Calculations on an O atom (bonded to 1 In, 1 Ga and 1 Zn; 2.78 Å from the defect) at an O vacancy holding one H (charge -1; as H on metal; the missing O was bonded to 2 In and 1 Ga; nearest metals Ga at 1.9 Å, In at 2.0 Å, In at 3.1 Å, Zn at 3.1 Å and In at 3.8 Å) in low-density a-InGaZnO4 (ρ = 4.75 g/cm³) with LAK on r2SCAN geometries (remark: such values missed their lab check; a learned potential made the glass; it may ionize in a larger cell; metals trap two of the electrons, and in HSE06 such forms are almost never as stable as charge +1) yield a C_Q(¹⁷O) of 4.88 MHz.